Calculations on ZrFe2SiB (space group Cmcm, orthorhombic) with r2SCAN yield a highest magnetic moment on any atom of 1.78 Bohr magnetons, a μ0M of 0.00 T, an absolute DOS spin polarization at EF of 0.0 % and an energy gain of the FM state over the most stable alternative spin configuration of -44 meV per magnetic atom.